Q: What does r²SCAN+rVV10//rev-vdW-DF2 give for the reaction Ni(PF3)4(g) + 2 SiHCl3(g) + 2 H2(g) → NiSi2(s) + 4 PF3(g) + 6 HCl(g) (remark: this method missed its lab check, putting depositions too far uphill)?
A: The electronic energy of reaction is 6.29 eV, the reaction Gibbs energy at 200 °C with all gaseous species at partial pressures of 1 bar is 2.45 eV, the reaction Gibbs energy at 300 °C with all gaseous species at partial pressures of 1 bar is 1.71 eV and the reaction Gibbs energy at 400 °C with all gaseous species at partial pressures of 1 bar is 0.98 eV.

Task: estimate the transition-state theory on HSE06-D3(BJ)//r²SCAN+rVV10 result for the reaction C4H7O2* + H* → C3H8 + CO2* at a full inhibitor layer of butanoic acid (bound by nPrCOOH + OH* → C4H7O2* + H2O; 3.4 per nm²) on amorphous SiO2 with 4.1 OH per nm² (1.45 nm² cell) (remark: r2SCAN+rVV10 missed its lab check on layers' densities and losses; a higher saddle may lie on the way; one patch of a glass that a learned potential made; the loss may only thin the layer; the slab has a lower form; with estimated vibrations).
Answer: log10(r<sub>net</sub> / s⁻¹) per site at 150 °C, competing reactions neglected -31.9, log10(r<sub>net</sub> / s⁻¹) per site at 250 °C, competing reactions neglected -23.2, log10(r<sub>net</sub> / s⁻¹) per site at 350 °C, competing reactions neglected -17.3 and log10(r<sub>net</sub> / s⁻¹) per site at 450 °C, competing reactions neglected -13.0

Q: What does r²SCAN + T-matrix and Boltzmann transport give for the As<sub>C</sub> defect in 4H-carborundum (4H polytype, C(h) site, q = +1, no phonon-carrier scattering, defect concentration 1×10²⁰ cm⁻³, directionally averaged) (remark: this method missed its lab check on dopants that give free carriers; the defect's scattering is probably a little low)?
A: The lattice thermal conductivity at 300 K with defect scattering from force-constant changes only is 327 W/mK.

Q: What does B2GP-PLYP-D3(BJ)//ωB97X-D3(BJ) give for the gas-phase dissociative ionization e⁻ + AsF2Br → AsFBr⁺ + F + 2 e⁻ (remark: not checked against measurements)?
A: The thermochemical threshold at 0 K is 13.28 eV.

Task: estimate the r²SCAN on r²SCAN+rVV10 geometries result for a Cl atom (bonded to 3 Ru of the surface) of reacted WOCl4 (split into Cl3OW (on O and Ru) and Cl (on Ru)) on Ru(0001) with one hcp-bound O atom per four top-layer Ru atoms (2×2 periodicity) (coverage 0.99 × 10¹⁴ cm⁻²) (remark: other products may be lower).
Answer: Bader charge on Cl in the ground state -0.40 e, net Bader charge of the core-ionized chlorine atom, core-hole charge included 0.01 e and increase in the adsorbate's Bader electron population with the core hole (an overestimate of the charge transfer) 0.66

Q: What does HSE06 give for the (O<sub>i</sub>–O<sub>i</sub>) defect complex in baddeleyite-type hafnium(IV) oxide (charge +1, spin 1/2, about C1 symmetry, nucleus: Hf with 8 O at 2.08 to 2.26 Å, 2.21 Å from the atom with the most spin) (remark: the isotropic part lacks core polarization)?
A: The smallest-magnitude principal value of the ¹⁷⁷Hf hyperfine tensor is -13.5 MHz, the intermediate-magnitude principal value of the ¹⁷⁷Hf hyperfine tensor is -14.3 MHz and the largest-magnitude principal value of the ¹⁷⁷Hf hyperfine tensor is -15.4 MHz.

Q: What does scalar-relativistic PBE0 give for an isolated pair of neutral C and S atoms (lowest electronic state found, relative to the separate atoms) (remark: not checked against measurements)?
A: The interaction energy at a separation of 0.8 Å is 64.28 eV, the interaction energy at a separation of 0.9 Å is 34.91 eV, the interaction energy at a separation of 1 Å is 16.27 eV, the interaction energy at a separation of 1.1 Å is 5.016 eV, the interaction energy at a separation of 1.2 Å is -1.488 eV and the interaction energy at a separation of 1.3 Å is -5.017 eV.

Task: estimate the HSE06-D3(BJ)//r²SCAN+rVV10 result for the etch step (*N)2(*NH)Si(NH2) + HF(g) → (*N)2SiF(NH2)···*NH2 (HF adding across the Si-N back bond (to *NH)) on amorphous Si<sub>3</sub>N<sub>4</sub> substrate covered with NH<sub>2</sub> at 4.3 per nm² and NH at 4.3 per nm² (at the Si that starts bonded to N at 1.71, N at 1.71, N at 1.81 and N at 1.85 Å, 1.16 nm² cell) (remark: not checked against measurements; one patch of a glass that a learned potential made; one site of one small amorphous model; the surface is metastable, as it has a lower form).
Answer: ΔE<sub>ads</sub> prior to reaction (< 0 when bound) -0.90 eV

Q: What does HSE06 + Boltzmann transport with a constant mean free path give for CsCl-type CaHg (space group Pm-3m) (r2SCAN structure) (remark: the same calculation in r2SCAN missed its lab check; the mean Hall coefficient's sign depends on the scattering that is assumed)?
A: The ordinary Hall coefficient R<sub>0</sub> in the weak-field limit at 295 K (negative for electron-like carriers) is 0.323 ×10⁻¹⁰ m³/C.

Task: estimate the r²SCAN+rVV10//rev-vdW-DF2 result for the CH<sub>2</sub>C(O)CH<sub>2</sub>O adsorbate on Cu(111) (remark: the same calculation in rev-vdW-DF2 missed its lab check).
Answer: formation energy relative to CH<sub>4</sub>(g), H<sub>2</sub>O(g) and H<sub>2</sub>(g) 3.98 eV

Q: What does PBEsol on HSE06 geometries give for the C<sub>i</sub> defect in monoclinic zirconium(IV) oxide (charge +1, spin 1/2, about C1 symmetry, nucleus: Zr with 7 O at 2.04 to 2.26 Å, 3.02 Å from the atom with the most spin) (remark: this charge is never the stable one; the isotropic part is numerically unsure by about 3 MHz; the isotropic part lacks core polarization)?
A: The isotropic ⁹¹Zr HFCC is -20.9 MHz.

Task: estimate the scalar-relativistic r²SCAN result for a single gas-phase pair of neutral In atoms (lowest state identified, spin-unrestricted SCF).
Answer: twice the total spin projection (2S_z) at 1.6 Å 2, twice the total spin projection (2S_z) at 1.8 Å 2, twice the total spin projection (2S_z) at 2 Å 2, twice the total spin projection (2S_z) at 2.2 Å 2, twice the total spin projection (2S_z) at 2.4 Å 2 and twice the total spin projection (2S_z) at 2.6 Å 2